First-principles data

Ni2AuZn (P4/mmm) was studied in r2SCAN, where its N(E_F) including spin-orbit coupling equals 0.82 per eV per atom.
Within r2SCAN, Ca2PdAu (P4/mmm) is found to have a L* (CIELAB colour) of 82, an a* value of 2, a b* of 11 and a C* of 11.
Within r2SCAN, ZrO2 (P4/n) is found to have a r2SCAN band gap before spin-orbit correction of 3.96 eV. In the lab, ZrO2 (phase not stated) shows a band gap of 5.8 eV.
K2CeYO4 (P2/m) was studied in r2SCAN+U shifted to the HSE06 gap, where its refractive index n for 589 nm light polarised normal to (001) equals 1.80, its refractive index along the a axis at 589 nm equals 1.88 and its refractive index at 589 nm for light polarized along b equals 1.88.
Within r2SCAN, BaAgScS3 (Pnma) is found to have a volume per atom of 23.2 Å³/atom.
Within r2SCAN, HfMnRh2 (P4/mmm) (remark: metallic, and in good metals electrons carry most of the heat) is found to have a Pugh's ductility index (B/G) of 2.30, a longitudinal sound velocity of 5.04 km s⁻¹, a sound velocity v_T (shear mode) of 2.65 km s⁻¹, a mean sound velocity v_m of 2.96 km s⁻¹, a Debye temp. of 353 K and a minimum lattice thermal conductivity κ_min of 0.92 W/mK.
Within r2SCAN, Ti2BiSb (Pbcm) is found to have a magnetic moment per atom of 0.00 μ_B/atom.
Within r2SCAN, Cu3N (Pm-3m) is found to have a computed band gap E_g of 0.23 eV. In experiments on it, the optical gap is 1.92 eV (anti-ReO3, UV-vis absorption).